When HfPtSi (Imm2) is calculated with r2SCAN meta-GGA, the D(E) averaged from about 0.2 eV below to about 0.2 eV above E_F is 0.494 states/eV per atom and the total-energy difference E − E_F-43m is 18.82 meV atom⁻¹. When MgTiZr2C (P4/mmm) is calculated with SCAN, the D(E) averaged from about 0.2 eV below to about 0.2 eV above E_F is 0.573 states/eV per atom. We ran DFT-LDA on rock-salt ScSe (Fm-3m) and found that its D(E) averaged from about 0.2 eV below to about 0.2 eV above E_F is 0.559 states/eV per atom and its mean Fermi velocity ⟨v_F⟩ is 6.974 10⁵ m/s. We ran rVV10 on GaB2 (P6/mmm) and found that its D(E) averaged from about 0.2 eV below to about 0.2 eV above E_F is 0.191 states/eV per atom and its mean Fermi velocity ⟨v_F⟩ is 14.77 10⁵ m/s. When Ru7Cu (Cmm2) is calculated with r2SCAN meta-GGA, the D(E) averaged from about 0.2 eV below to about 0.2 eV above E_F is 0.938 states/eV per atom. We ran mTASK on GdFe2 (Fd-3m) (remark: not the ground state) and found that its D(E) averaged from about 0.2 eV below to about 0.2 eV above E_F is 0.795 states/eV per atom, its spin polarisation of the electronic states near the Fermi level is -63.00 % and its largest on-site spin moment is 6.435 μB. We ran DFT-LDA on ZrNi2P2 (I4/mmm) and found that its D(E) averaged from about 0.2 eV below to about 0.2 eV above E_F is 0.388 states/eV per atom. When TaP2 (P6/mmm) is calculated with DFT-LDA, the D(E) averaged from about 0.2 eV below to about 0.2 eV above E_F is 0.623 states/eV per atom and the mean Fermi velocity ⟨v_F⟩ is 6.580 10⁵ m/s.